Calculated properties

We ran DFT-r2SCAN on V6ZnIn (P4/mmm) and found that its bulk modulus is 136 GPa. When SrNd2Cu2O6 (I4/mmm) is calculated with DFT-r2SCAN, the bulk modulus is 146 GPa.